{"formula": "Ag2SnTe2Se", "sg": "Cmc21", "case": "(100) surface", "xc": "HSE06, as a correction to r2SCAN+rVV10", "IP (HSE06) [eV]": 5.30, "electron affinity χ calculated with HSE06 [eV]": 4.77}